Calculated properties

## double perovskite Sr$_2$NiUO$_6$ (10$\bar{1}$) surface
r2SCAN+U results
surface energy σ: 1.05 J/m²

## tetragonal DyCuOSe (001) surface [P4/nmm]
r2SCAN+rVV10 results
surface energy σ: 0.98 J/m²

## tetragonal tristrontium aluminate (Sr$_3$Al$_2$O$_6$) [I4/mmm], (001) surface plane
r2SCAN+rVV10 results
surface energy σ: 0.86 J/m²

## orthorhombic Gd$_2$ZrO$_5$ (023) surface [Cmcm]
r2SCAN meta-GGA results
surface energy σ: 1.04 J/m²

## orthorhombic Ba$_5$Bi$_3$O$_{11}$ (011) surface [Amm2]
r2SCAN+rVV10 results
remark: perhaps lowered by a distortion
surface energy σ: 0.53 J/m²

## Sb2OTe2 [P4/nmm], (201) surface
r2SCAN+rVV10 results
remark: perhaps lowered by a distortion
surface energy σ: 0.16 J/m²

## monoclinic Hf$_2$TiO$_6$ (311) surface [C2/c]
r2SCAN meta-GGA results
surface energy σ: 1.17 J/m²

## triclinic PdTeCl$_2$ (111) surface [P$\bar{1}$]
r2SCAN+rVV10 results
surface energy σ: 0.27 J/m²

## SrGeTeO6 [P312], (10-11) surface
r2SCAN meta-GGA results
remark: may be polar
surface energy σ: 1.04 J/m²

## rhombohedral Ag$_6$MnCl$_{12}$ (2$\bar{1}$$\bar{1}$3) surface [R$\bar{3}$]
r2SCAN+rVV10 results
surface energy σ: 0.33 J/m²

## Sc2Ni3P4 [P-4m2], (112) surface, no spin
r2SCAN meta-GGA results
surface energy σ: 1.40 J/m²

## tetragonal thallium gallium diselenide (TlGaSe$_2$) [I4/mcm], (110) surface plane
r2SCAN+rVV10 results
surface energy σ: 0.29 J/m²

## cubic Sc$_4$ZnAl$_3$ (100) surface [Im$\bar{3}$m]
r2SCAN meta-GGA results
surface energy σ: 1.64 J/m²

## monoclinic In$_2$Ga (201) surface [C2/m]
r2SCAN+rVV10 results
surface energy σ: 0.42 J/m²

## monoclinic Sc$_2$OI$_3$ (201) surface [C2/m]
r2SCAN+rVV10 results
surface energy σ: 0.14 J/m²

## cubic Pr$_{12}$MgNi$_6$ (111) surface [Im$\bar{3}$], without spin polarization
r2SCAN meta-GGA results
surface energy σ: 0.94 J/m²